First-principles data

When a neutral Mo vacancy (site 1 of 2) in W2Mo2S7Te in P3m1 (36-atom cell, from the pure elements) is calculated with r²SCAN+D3(BJ)-ATM, the defect formation energy is 6.4 eV. We ran LDA on the trigonal Si2CGe(11-20) surface in P3m1, No. 156 (t_film = 6.9 Å) (remark: doubtful: it includes the strain energy of another functional's geometry) and found that its surface energy is 0.7 J/m2.